{"compound": "Rb2GeCl3Br", "space_group": "Fmm2", "method": "LDA", "calculated band-gap energy [eV]": 1.50}
{"compound": "W5Ag", "space_group": "Cmmm", "method": "mBEEF", "calculated band-gap energy [eV]": 0.00}
{"compound": "Co4CuGa5", "space_group": "P4/mmm", "method": "r2SCAN", "calculated band-gap energy [eV]": 0.00}
{"compound": "ScSeS", "space_group": "P-1", "system": "(100) surface, film thickness 3.7 Å", "method": "HSE12", "calculated band-gap energy [eV]": 1.78}
{"compound": "K2V2HF3Cl4", "space_group": "Fmmm", "method": "N12", "calculated band-gap energy [eV]": 0.00}
{"compound": "TaNb2Mo3", "space_group": "P4/mmm", "system": "(101) surface, 9.1 Å film", "method": "HSE06", "calculated band-gap energy [eV]": 0.00}
{"compound": "tritin tetraoxide", "space_group": "Pbam", "system": "(100) surface, film thickness 14.6 Å", "expt.": "Sn3O4 (phase not stated): optical gap = 2.62 eV (hydrothermally grown microspheres)", "method": "HSE06", "calculated band-gap energy [eV]": 1.57}
{"compound": "La2NSeF", "space_group": "C2/m", "system": "(010) surface, film thickness 8.1 Å", "method": "HSE06", "calculated band-gap energy [eV]": 2.63}